Calculated properties

Cu2Te2S (space group C2/m)
functional: SOGGA
average DOS within approximately ±0.2 eV of the Fermi level: 0.454 states/eV per atom

Ca₃GeO (space group #74)
functional: DFT-HSE06
largest O–ligand distance in the first coordination shell: 2.369 Å

NaGaI4 (space group I-4)
functional: DFT-PBEsol
remark: without LO-TO splitting
maximum zone-center phonon frequency (no LO-TO splitting): 219 cm^-1

calcium cadmium zinc telluride Ca₂CdZn₂Te₅ (space group #119)
functional: DFT-PBEsol
directional harmonic mean hole mass ⟨1/mh*⟩⁻¹: 0.434 m₀

In₄N₃As (space group #25)
functional: GFN1-xTB (tight binding)
min. optical phonon freq. at Γ (imag. as negative): 22.62 cm^-1

cadmium platinum oxide Cd₂PtO₄ (space group #55), at the lattice parameters of Ca₂PtO₄
functional: DFT-HSE06
nearest-neighbor distance averaged over all atoms: 2.103 Å
mean distance d_avg of the 7 nearest atoms from the Cd site: 2.427 Å

scandium indium bismuth oxide ScInBiO₂ (space group #107)
functional: DFT-HSE06
remark: doubtful: the cell and its end members may not have kept one structure
ΔH_mix relative to Sc₂BiO₂ (I4/mmm) and In₂BiO₂ (I4/mmm): 2.274 meV per atom

CuBC₄N₄ (space group #215)
functional: DFT-HSE06
calculated band gap Eg: 4.8 eV

copper zinc germanide CuZnGe (space group #216), at the lattice parameters of AuZnGe
functional: rev-vdW-DF2
min. optical phonon freq. at Γ (imag. as negative): 105.9 cm^-1

GaBNAs (space group #38)
functional: rev-vdW-DF2
average electron effective mass: 0.30 m₀

strontium lead arsenide SrPbAs (space group #63)
functional: optB86b-vdW
remark: doubtful: it includes the strain energy of another functional's geometry
heat of formation: -0.6 eV/atom

Co-Sn compound Co₂Sn₃ (space group #164)
functional: DFT-r2SCAN
remark: without LO-TO splitting
maximum zone-center phonon frequency (no LO-TO splitting): 224 cm^-1

TiO₂-B, uniaxial [001] strain of +1.5%, laterally clamped
functional: DFT-PBEsol
min. optical phonon freq. at Γ (imag. as negative): 125.6 cm^-1
one-third of the trace of the high-frequency dielectric tensor: 6.067
zero-frequency electronic refractive index (directional average): 2.463
experiment: unstrained TiO2 (phase not stated): refractive index = 2.58; unstrained TiO2 (rutile, P42/mnm): electronic permittivity = 7

LiCa2PSe (space group P4/mmm), -1.5% biaxial strain in the (001) plane
functional: GW (G₀W₀@r2SCAN)
calculated band gap Eg: 2.6 eV

lithium iron tin oxide LiFeSn₂O₆ (space group #146)
functional: Hartree-Fock
remark: not the ground state
cell volume per atom: 11 Å³ per atom

Zr4C3O (space group Pm-3m)
functional: HISS+SOC
calculated band gap Eg: 0.0 eV

Rb3K3Hg3Te2Se (space group Imm2), at 3 GPa
functional: DFT-HSE06
calculated lowest direct bandgap: 2.575 eV

Mg-Rh-Al-In compound Mg₂RhAl₂In (space group #12)
functional: r2SCAN+SOC
average DOS within approximately ±0.4 eV of the Fermi level: 0.335 states/eV per atom

CaTe2 (space group I4/mcm)
functional: DFT-r2SCAN
compression modulus: 39 GPa

In₂BiSbTe₆ (space group #6), under biaxial strain of -1.5% in the (001) plane
functional: HSE06+D3(BJ)
calculated band gap Eg: 0.3 eV

PtSn₂S₃Se₃ (space group #8), under an applied pressure of 2 GPa
functional: r2SCAN+rVV10
min. optical phonon freq. at Γ (imag. as negative): 58.03 cm^-1

Ni-Cu compound NiCu₃ (space group #139)
functional: RPA@r2SCAN
heat of formation: 0.0 eV/atom

cesium yttrium mercury fluoride CsYHgF₆ (space group #149), +2% uniaxial strain parallel to [0001]
functional: TM
cell volume per atom: 22 Å³ per atom

Be2Si2P3Sb (space group C2)
functional: DFT-PBEsol
compression modulus: 87 GPa

ordered BaS₀.₅Se₀.₅ (space group #166), -2.4% uniaxial strain parallel to [0001]
functional: TPSS
calculated band gap Eg: 2.1 eV

La-Pd-Au compound LaPd₃Au₂ (space group #191)
functional: r2SCAN+SOC
cell volume per atom: 19 Å³ per atom

PbB₂ZrS₃O₃ (space group #1)
functional: PBE0-1/3
calculated lowest direct bandgap: 4.832 eV

barium magnesium bismuth hydride BaMgBiH (space group #156)
functional: r2SCAN-L
average electron effective mass: 0.26 m₀

Ni2AuIn (space group P4/mmm), on the lattice of Pd2AuIn
functional: DFT-PBEsol
average DOS within approximately ±0.2 eV of the Fermi level: 0.452 states/eV per atom
maximum site-projected spin moment: 0.000 μ_B
intraband plasma frequency ωp (isotropic average): 2.954 eV
ħω_p,ab: 2.644 eV
bare c-axis plasma frequency ωp,c: 3.491 eV
direction-averaged ρλ: 26.93 10⁻¹⁶ Ω m²

Mg₃BN₃ (space group #123), initial space group P4/mmm
functional: AM05
calculated band gap Eg: 0.2 eV

Ba2BO3Cl (space group P-3m1)
functional: HISS+SOC
calculated band gap Eg: 5.6 eV

ordered In₀.₂₅Ga₀.₂₅Al₀.₅P (space group #111)
functional: DFT (LDA)
one-third of the trace of the high-frequency dielectric tensor: 9.682
zero-frequency electronic refractive index (directional average): 3.112